First-principles data

DFT-HSE06 gives tetragonal Ca₄SbAsO (space group I4mm) a calculated E_gap of 1.8 eV.
r2SCAN+rVV10 predicts that CuZn2AlS4 (space group I-42m) has a calculated Kane energy EP of the lowest direct interband transition of 1.71 eV.
DFT-PBEsol predicts that the (100) surface of MgPd5Te (space group P4/mmm) has a work function of 4.6 eV.
DFT-r2SCAN predicts that orthorhombic Y-Ni-In-Sn compound Y₂NiIn₂Sn₄ (space group Cmmm) has a density of 7.20 g/cm³, a ΔE vs. competing phases of 18 meV per atom, an energy of cohesion of 3.90 eV/atom and an electronic DOS g(EF) of 0.42 per eV per atom.
DFT-r2SCAN gives orthorhombic Ba-Pt compound Ba₂Pt₃ (space group Cmce) an average volume per atom of 25 Å³/atom.
DFT-r2SCAN predicts that hexagonal Mg-Hg-In compound MgHgIn (space group P6̄2m) has a magnetization M of 0.0 μB per atom.
r2SCAN+U gives triclinic copper molybdenum oxide Cu₄Mo₅O₁₇ (space group P1̄) a MFP above which phonons contribute half of κL at 300 K from the Boltzmann transport equation with r²SCAN+U of 25.4 nm and a four-phonon contribution to the total scattering rate of heat-carrying phonons at 300 K (BTE, r2SCAN+U) of 14.0 %.
r2SCAN+U predicts that Cu(BrO3)2 (space group P21) (remark: the magnetic order is undecided) has a largest site-resolved magnetic moment of 0.73 μ_B, a spontaneous magnetization of 0.09 T and an energy advantage of parallel spin alignment over the best alternative arrangement of 0.0 meV per magnetic atom.
DFT-r2SCAN gives the (11-22) surface of delta-AuSn (space group P63/mmc) a surface energy of 0.7 J/m2.
r2SCAN+rVV10 gives tetragonal copper tantalum niobium telluride Cu₆TaNbTe₈ (space group P4̄m2) a magnetization M of 0.0 μB per atom.
r2SCAN+U with independent particles and r2SCAN+U's gap, at long wavelengths predicts that alpha-V2O5 (space group Pmmn) has a long-wavelength birefringence in the independent-particle approximation of 0.116 and a static refractive index in the independent-particle approximation of 2.38. Measurements on it find a refractive index of 2.42.
the Boltzmann equation for a metal (r2SCAN, scaled by Ziman's formula, with PBEsol's spin-orbit correction) gives monoclinic hafnium titanium carbide Hf₂Ti₃C₄ (space group C2/m) a phonon-limited resistivity at 77 K from the Ziman formula (r2SCAN, including any spin-orbit correction) of 1.21 μΩ-cm.
DFT-r2SCAN gives Cu3Au-type Pt₃V a density of 17.83 g/cm³, a ΔE vs. competing phases of -22 meV per atom, an energy of cohesion of 5.95 eV/atom and an electronic DOS g(EF) of 0.95 per eV per atom.
Boltzmann equation in r2SCAN gives Föppl-structure Li₂O₂ a fraction of the phonon thermal conductivity carried by interband tunneling at 300 K (r2SCAN BTE) of 8.00 %, a max/min LTC anisotropy at 300 K (DFT-r2SCAN + BTE) of 1.28, a r2SCAN BTE phonon thermal conductivity κph in the direction of poorest heat conduction at 300 K of 5.70 W/m-K, an average phonon linewidth-to-frequency ratio at 300 K from the Boltzmann transport equation with r2SCAN of 4.00 % and a r2SCAN direction-averaged lattice thermal conductivity κL at 300 K of 6.75 W/m-K.
DFT-r2SCAN predicts that the (10-11) surface of MgB9N (space group R-3m) has a surface energy of 2.8 J/m2.
DFT-HSE06 gives cubic barium indium tantalum oxide Ba₂InTaO₆ (space group Fm3̄m) a calculated minimum direct energy gap of 5.93 eV and a calculated band-gap energy (incl. SOC) of 5.84 eV.
DFT-HSE06 predicts that orthorhombic sodium chromium oxide Na₂CrO₄ (space group Cmcm) has a calculated E_gap of 4.3 eV.
derived from Berry phases for the Born charges (r2SCAN) gives monoclinic indium vanadium oxide In₂V₂O₇ (space group C2/m) a largest principal Born effective charge of V of 4.35 e.
Boltzmann equation in r2SCAN+U gives triclinic manganese tantalum oxide MnTaO₄ (space group P1̄) (remark: without scattering by spins) a ratio of maximum to minimum directional lattice thermal conductivity at 300 K from the Boltzmann transport equation with r2SCAN+U of 2.00, a lowest directional κL at 300 K (r2SCAN+U, phonon BTE) of 5.53 W/m-K, a r2SCAN+U BTE lattice thermal conductivity κ_lat at 300 K, averaged over x, y and z of 8.50 W/m-K and a mean phonon thermal conductivity κph at 300 K and 50 nm grain size calculated using r2SCAN with a Hubbard U correction of 4.6 W/m-K.
DFT-r2SCAN gives cubic Fe-Cr-Al compound Fe₂CrAl (space group F4̄3m) a largest site-resolved magnetic moment of 2.85 μ_B, a spontaneous magnetization of 0.40 T, a modulus of the electron spin polarization P(EF) of 31 % and an energy advantage of parallel spin alignment over the best alternative arrangement of -103 meV per magnetic atom. Measurements on Fe2CrAl (L2_1, Fm-3m) find a saturation moment per atom of 0.417 μB.
a thermal average over PBEsol's bands (fitted to HSE06's, with spin-orbit coupling) gives CdSiP2 (space group I-42d) a HSE06 hole conductivity mass m*_cond of 0.467 m₀.
Boltzmann equation in r2SCAN gives CuIn3P2S2 (space group P-4m2) a fraction of the phonon thermal conductivity carried by interband tunneling at 300 K (r2SCAN BTE) of 1.21 %, a max/min LTC anisotropy at 300 K (DFT-r2SCAN + BTE) of 1.28, a r2SCAN BTE phonon thermal conductivity κph in the direction of poorest heat conduction at 300 K of 6.40 W/m-K, an average phonon linewidth-to-frequency ratio at 300 K from the Boltzmann transport equation with r2SCAN of 1.68 % and a BTE-calculated mean phonon thermal conductivity κph at 300 K using the r²SCAN functional of 7.60 W/m-K.
r2SCAN with the gap of HSE06, with independent particles predicts that α-V₂Mg₂O₇ (space group P2₁/c) has a film extinction coefficient at 193 nm of 1.01 and a Re(ñ) of the film at 193 nm of 2.14.
anisotropic Eliashberg theory in r2SCAN predicts that monoclinic nickel platinum silicide NiPt₃Si₄ (space group P2₁/m) has a Tc within anisotropic Migdal-Eliashberg theory at the r2SCAN level of 0.2 K.